DFT results

Q: What does r2SCAN meta-GGA give for ZnBe2Si3N6 (C222)?
A: The magnetization M is 0.00 Bohr magnetons per atom.

Task: estimate the r2SCAN meta-GGA result for Co4TaGe4 (C2/m, no. 12).
Answer: magnetization M 0.00 Bohr magnetons per atom

Task: estimate the GGA-PBEsol result for Mg2NiRh5Si2 (P4/mbm).
Answer: magnetization M 0.12 Bohr magnetons per atom

Q: What does r2SCAN meta-GGA give for HfMnZn2 (P-3m1)?
A: The magnetization M is 0.00 Bohr magnetons per atom.

Task: estimate the r2SCAN meta-GGA result for CoAgGe (P21/m).
Answer: magnetization M 0.00 Bohr magnetons per atom

Q: What does r2SCAN+rVV10 give for Pb2Sr4Ba2NF (Cmmm, no. 65)?
A: The magnetization M is 0.00 Bohr magnetons per atom.

Q: What does r2SCAN+rVV10 give for In2PtSe5 (I-4m2, no. 119)?
A: The magnetization M is 0.00 Bohr magnetons per atom.

Q: What does rev-vdW-DF2 give for tetradymite-type Bi2Te2Se (R-3m, no. 166)?
A: The magnetization M is 0.00 Bohr magnetons per atom.

Task: estimate the r2SCAN+rVV10 result for IrMgAs2Se6 (P-31m, no. 162).
Answer: magnetization M 0.00 Bohr magnetons per atom

Task: estimate the r2SCAN meta-GGA result for RuK2O2 (P-42m, no. 111).
Answer: magnetization M 0.00 Bohr magnetons per atom

Task: estimate the r2SCAN+U result for NiCuKF6 (F-43m, no. 216).
Answer: magnetization M 0.00 Bohr magnetons per atom

Task: estimate the r2SCAN meta-GGA result for kappa-Al2O3.
Answer: magnetization M 0.00 Bohr magnetons per atom

Task: estimate the r2SCAN+rVV10 result for FeSnAs (Pmmn).
Answer: magnetization M 0.84 Bohr magnetons per atom

Task: estimate the r2SCAN+rVV10 result for B2SeS2 (I-4, no. 82).
Answer: magnetization M 0.00 Bohr magnetons per atom

Q: What does r2SCAN meta-GGA give for Sc2MgON2 (P21/m, no. 11)?
A: The magnetization M is 0.00 Bohr magnetons per atom.

Task: estimate the r2SCAN meta-GGA result for CrSrO2 (Cmcm, no. 63).
Answer: magnetization M 0.00 Bohr magnetons per atom

Task: estimate the r2SCAN meta-GGA result for ordered In1.5Ga0.5O3 (Ia-3, no. 206).
Answer: magnetization M 0.00 Bohr magnetons per atom

Task: estimate the r2SCAN+rVV10 result for TaGa2Te5 (P-1, no. 2) (remark: the magnetic order is undecided).
Answer: magnetization M 0.03 Bohr magnetons per atom

Q: What does HSE06 hybrid DFT give for MnBiO3 (C2/c, no. 15)?
A: The magnetization M is 0.80 Bohr magnetons per atom.
Experimentally, it has a saturation moment per atom of 0.72 μB (monoclinic perovskite).

Task: estimate the r2SCAN+rVV10 result for Ge2TeS6 (C2/c).
Answer: magnetization M 0.00 Bohr magnetons per atom

Task: estimate the r2SCAN meta-GGA result for AgMgSc (Pnma, no. 62).
Answer: magnetization M 0.00 Bohr magnetons per atom

Task: estimate the r2SCAN meta-GGA result for AlNi24Fe3Si4 (Pm-3m, no. 221).
Answer: magnetization M 0.60 Bohr magnetons per atom

Task: estimate the r2SCAN+U result for Cu2FeF6 (P21).
Answer: magnetization M 0.00 Bohr magnetons per atom

Q: What does r2SCAN+rVV10 give for ordered GaTe0.5S0.5 (P63mc, no. 186)?
A: The magnetization M is 0.00 Bohr magnetons per atom.

Q: What does r2SCAN+rVV10 give for HfO(NO3)2 (Immm)?
A: The magnetization M is 0.00 Bohr magnetons per atom.

Q: What does r2SCAN+U give for Sr2CrF6 (P4/mbm)?
A: The magnetization M is 0.00 Bohr magnetons per atom.

Task: estimate the r2SCAN meta-GGA result for Sn2ClF3 (P213, no. 198).
Answer: magnetization M 0.00 Bohr magnetons per atom

Task: estimate the r2SCAN meta-GGA result for Fe5BiBa4O13 (P63mc, no. 186).
Answer: magnetization M 0.00 Bohr magnetons per atom

Task: estimate the r2SCAN meta-GGA result for Co2Mn3Si (Fd-3m, no. 227).
Answer: magnetization M 0.06 Bohr magnetons per atom

Q: What does GGA-PBEsol give for FeYSi2 (Cmcm, no. 63)?
A: The magnetization M is 0.00 Bohr magnetons per atom.

Q: What does GGA-PBEsol give for SnInV6 (Pm-3, no. 200)?
A: The magnetization M is 0.00 Bohr magnetons per atom.

Q: What does r2SCAN meta-GGA give for SrTiNb2N5 (P4/nbm)?
A: The magnetization M is 0.00 Bohr magnetons per atom.